Calculated properties

Task: estimate the r2SCAN+U result for nickel(II) hexafluorosilicate (space group R-3) (remark: the magnetic order is undecided).
Answer: net magnetic moment μ 0.25 Bohr magnetons per atom

Q: What does DFT-r2SCAN give for CaSiF6 (space group R-3)?
A: The net magnetic moment μ is 0.00 Bohr magnetons per atom.

Q: What does revTPSS give for Cu2RuI5 (space group Cm)?
A: The net magnetic moment μ is 0.00 Bohr magnetons per atom.

Q: What does r2SCAN+U give for SrMnO3 (space group C2221)?
A: The net magnetic moment μ is 0.00 Bohr magnetons per atom.